Q: What does r²SCAN+U give for BiFeO(AsO4) (P-1)?
A: The gap slope with pressure is -3.5 meV/GPa, the calculated gap slope with log volume is 0.23 eV, the calculated least direct gap slope with log volume is 0.13 eV, the log moment slope with log volume is 0.03 and the hydrostatic bulk modulus is 65.1 GPa.

Q: What does r2SCAN meta-GGA give for YRh2 (P63/mmc)?
A: The unscreened plasma energy of free electrons is 2.17 eV, the least unscreened plasma energy over polarisations is 2.04 eV, the lowest plasmon is 9.70 eV, the plasmonic quality −ε1/ε2 at 633 nm is 0.09, the sunlight absorbed by an opaque piece is 36 % and the daylight through a 10 nm film is 16 %.